r²SCAN+rVV10 gives the band of the Zr-O stretch of O bonded to Hf and Zr (mixed with the Hf-O stretch of O bonded to Hf and Zr; one mode per cell) at the reacting site after the step Hf-O-H* + ZrCl4 → Hf-O-ZrCl3* + HCl (earlier: HfCl4 binds at O-H and loses Cl as HCl, then H2O replaces the grafted group's Cl with OH, releasing HCl (three times)) on α-cristobalite SiO2(101) with 4.9 single silanols per nm² (1.6 nm² cell) (remark: such values missed their lab check in r2SCAN+rVV10; the product may have lower forms; less sure, as it couples to atoms that were held) a wave number (harmonic) of 624 cm⁻¹ and a harmonic frequency ω of the deuterated analog (D for H) of 608 cm⁻¹.
RPBE on r²SCAN geometries gives dissolved Pt in hexagonal osmium (space group P6₃/mmc) (remark: the same calculation in r2SCAN missed its lab check on differences between solutes) an equilibrium activation enthalpy of vacancy-assisted diffusion, with its most stable site as the zero of energy of 5.69 eV.